DFT results

Task: estimate the r2SCAN result for a neutral C vacancy in TiNb5C3 (R3) (36-atom cell).
Answer: density of states N(E) averaged over approximately EF ± 0.4 eV 0.547 states/eV per atom

Task: estimate the r2SCAN result for Ru7Ba2O18 (#2) (remark: doubtful).
Answer: density of states N(E) averaged over approximately EF ± 0.4 eV 0.343 states/eV per atom, near-EF spin polarization -15.14 % and maximum local spin moment 1.287 μB

Q: What does PBEsol give for a neutral interstitial oxygen atom in TiZr5N6 (#164) (supercell of 36 atoms)?
A: The density of states N(E) averaged over approximately EF ± 0.4 eV is 0.312 states/eV per atom.

Q: What does optB88-vdW give for Ga2Zn2Au2Ca (#166)?
A: The density of states N(E) averaged over approximately EF ± 0.4 eV is 0.364 states/eV per atom.

Q: What does rVV10 give for tellurium-site antimony (site 4 of 5) in Sc2Ge2Te5 (#160) (1/20 substitution)?
A: The density of states N(E) averaged over approximately EF ± 0.4 eV is 0.233 states/eV per atom.

Q: What does r2SCAN give for vanadium-site manganese (site 3 of 3) in V5S8 (#12) (1/10 substitution) (remark: doubtful: the cells may be in different spin or electronic states, so their differences needn't come from the stated change)?
A: The density of states N(E) averaged over approximately EF ± 0.4 eV is 0.335 states/eV per atom.

Task: estimate the r2SCAN result for Al substituting for Ge in SnPtGe (F-43m) (1 in 8) (remark: doubtful).
Answer: density of states N(E) averaged over approximately EF ± 0.4 eV 0.307 states/eV per atom

Q: What does PBEsol give for molybdenum-site platinum in MoP (#156) (1/18 substitution)?
A: The density of states N(E) averaged over approximately EF ± 0.4 eV is 0.387 states/eV per atom.

Q: What does PBEsol give for zirconium-site lead in Zr2Hf3CN4 (#12) (1/6 substitution)?
A: The density of states N(E) averaged over approximately EF ± 0.4 eV is 0.275 states/eV per atom.

Q: What does PBEsol give for a neutral cobalt-on-nickel antisite (site 1 of 2) in Al4CuNi2Co (#99) (supercell of 32 atoms)?
A: The density of states N(E) averaged over approximately EF ± 0.4 eV is 0.397 states/eV per atom, the near-EF spin polarization is 4.88 %, the M_tot per cell is 1.637 μB and the maximum local spin moment is 0.430 μB.

Task: estimate the OFR2 result for Zn8Ag2Ir (#71).
Answer: density of states N(E) averaged over approximately EF ± 0.4 eV 0.257 states/eV per atom

Q: What does r2SCAN give for La3Pt4 (R-3)?
A: The density of states N(E) averaged over approximately EF ± 0.4 eV is 0.481 states/eV per atom.

Task: estimate the r²SCAN-L result for a neutral interstitial hydrogen atom in InZr2Mg (#139) (supercell of 32 atoms).
Answer: density of states N(E) averaged over approximately EF ± 0.4 eV 0.844 states/eV per atom

Task: estimate the LDA result for Al5Mo (#167).
Answer: density of states N(E) averaged over approximately EF ± 0.4 eV 0.261 states/eV per atom

Q: What does HSE06 give for Al2Cu3Ti (#194)?
A: The density of states N(E) averaged over approximately EF ± 0.4 eV is 0.368 states/eV per atom.

Task: estimate the PBEsol result for tantalum-site gallium in rocksalt TaC (#225) (1/27 substitution).
Answer: density of states N(E) averaged over approximately EF ± 0.4 eV 0.287 states/eV per atom

Q: What does HISS give for rhombohedral CuLaO3?
A: The density of states N(E) averaged over approximately EF ± 0.4 eV is 0.169 states/eV per atom.

Task: estimate the rev-vdW-DF2 result for SnNbTe3Se (#6).
Answer: density of states N(E) averaged over approximately EF ± 0.4 eV 0.444 states/eV per atom

Task: estimate the r²SCAN+SOC result for Zn2MoTi3 (#65).
Answer: density of states N(E) averaged over approximately EF ± 0.4 eV 0.826 states/eV per atom

Q: What does PBEsol give for CuMnZr6 (#65)?
A: The density of states N(E) averaged over approximately EF ± 0.4 eV is 1.044 states/eV per atom.

Q: What does PBEsol give for Ru substituting for Fe (site 1 of 4) in Nb3CrFe8 (Cm) (1 in 24) (remark: doubtful)?
A: The density of states N(E) averaged over approximately EF ± 0.4 eV is 1.282 states/eV per atom, the near-EF spin polarization is -4.35 %, the M_tot per cell is 14.15 μB and the maximum local spin moment is 2.424 μB.

Q: What does r2SCAN give for Gd substituting for Y (14-fold site) in La2Y2O (P4/mmm) (1 in 12) (remark: doubtful: the cells may be in different spin or electronic states, so their differences needn't come from the stated change)?
A: The density of states N(E) averaged over approximately EF ± 0.4 eV is 0.899 states/eV per atom.

Task: estimate the HSE06 result for a neutral vacant lanthanum site in RhLaSi2 (#11) (supercell of 32 atoms).
Answer: density of states N(E) averaged over approximately EF ± 0.4 eV 0.331 states/eV per atom

Q: What does r2SCAN give for a neutral tin-on-zirconium antisite (6-fold site) in SnNiZr10Sb4 (#5) (supercell of 32 atoms)?
A: The density of states N(E) averaged over approximately EF ± 0.4 eV is 0.779 states/eV per atom.